Simulation summary

| compound | method | remark | shortest bond from adsorbate Mo to surface N [Å] | shortest bond from adsorbate Mo to surface Mo [Å] | shortest bond from adsorbate C to surface Mo [Å] | shortest bond from adsorbate O to surface Mo [Å] | Mo-O bond length within the adsorbate [Å] | longest C-O bond length within the adsorbate [Å] |
|---|---|---|---|---|---|---|---|---|
| Mo(CO)3* on the Mo/N-terminated β-Mo2N(001) surface | rev-vdW-DF2 | some starts fell apart, so it may be short-lived | 2.32 | 2.39 | 2.15 | 2.20 | 2.29 | 1.34 |